Computed values

DFT-PBEsol run on orthorhombic CoNiGeSi(010) (#31), d_slab = 10.5 Å finished: average nearest-neighbour interatomic distance = 2.290 Å, geometric slab thickness excluding atomic radii = 9.807 Å, closest atom–atom distance = 2.232 Å
DFT-PBEsol run on trigonal Hf3Ru3As2P (#143), point defect Pb(As) (next to 3 Hf and 6 Ru), substituted fraction x = 1/6 finished: density of states N(E) averaged over approximately EF ± 0.4 eV = 0.472 states/eV per atom
AM05 run on rhombohedral GeSb2Se4 (#160) (remark: doubtful: it includes the strain energy of another functional's geometry) finished: formation energy from the elements = -0.27 eV per atom
DFT-r2SCAN run on rutile WO2 (P42/mnm) finished: density of states N(E) averaged over approximately EF ± 0.2 eV = 0.279 states/eV per atom
MACE-MPA-0 (machine-learned potential) run on rhombohedral GaAlPSb (#160), point defect C(P), substituted fraction x = 1/7 finished: energy of substitution = 2.52 eV
DFT-PBEsol run on delta-hafnium mononitride, neutral point defect C(i), nitrogen-rich, 32 atoms/cell (remark: doubtful: it includes the strain energy of another functional's geometry) finished: energy of formation = 4.93 eV
DFT-PBEsol run on tetragonal Ta3Hf2C5 (#139), point defect O(C) (next to 6 Ta), 20% O-doped finished: density of states N(E) averaged over approximately EF ± 0.4 eV = 0.400 states/eV per atom
DFT-PBEsol run on orthorhombic chromium monoboride(001) (#63), d_slab = 4.3 Å finished: density of states N(E) averaged over approximately EF ± 0.2 eV = 0.747 states/eV per atom, spin polarization near EF = 15.68 %